Q: What does MACE-MPA-0 (machine-learned potential) give for orthorhombic Ag2Y2Sr2SeSTe4 (Amm2, orthorhombic)?
A: The ΘD (elastic) is 211.6 K.